First-principles data

ordered In0.25Ga0.5Al0.25As [R3m], -1% uniaxial deformation along [0001]; GFN1-xTB (tight binding); volume 23.6 Å³ per atom
Sn5ZnO6 [Pmm2]; GLLB-SC; hole mass (harmonic mean over directions) 0.814 m_e